Computed values

crystal  system  theory  remark  stable charge state at the VBM of GaN [e]  favored charge state under n-type-limit conditions, EF = EC of GaN [e]
N vacancy close to the GaN(0001)/Al2SiO5 interface  depth 6.2 Å in GaN, interface 2 = N-polar (000-1) GaN meeting Al2SiO5, 4 Ga nearest neighbours  HSE06  one site in one model; shallow levels aren't counted  3  -1